* SmMgAl4 [F-43m]: PBEsol with Hubbard-I f levels computed E_g in the Hubbard-I limit (zero or 4f-level-limited) 0.00 eV